Simulation summary

At the r2SCAN on r2SCAN+rVV10 geometries level, an F atom (in C4F3; bonded to C; F-C 1.36 Å; one of 2 alike) of reacted hexafluorobutadiene (split into 3 × F (on La) and C4F3 (on La and O)) on clean (0001) surface of hexagonal La$_2$O$_3$ (θ = 0.83 nm⁻²) (remark: other products may be lower; a little less sure, as it converged slowly) shows a Bader charge of F (with the core hole, counting its charge) of 0.05 e and an adsorbate's gain of Bader electrons with the core hole (which overstates the charge transfer) of 0.28.
At the r2SCAN on r2SCAN+rVV10 geometries level, an F atom (bonded to 3 Mg of the surface; accepting an H bond from O) of reacted CF2 (split into CHFO (with OH from the slab, with no bond to the surface) and F (on Mg)) on hydroxyl-terminated MgO(111) with 13.1 bridging OH groups per square nanometer (θ = 1.09 nm⁻²) (remark: other products may be lower) shows a Bader charge of F (ground state) of -0.86 e, a Bader charge of F (with the core hole, counting its charge) of -0.06 e and an adsorbate's gain of Bader electrons with the core hole (which overstates the charge transfer) of 0.12.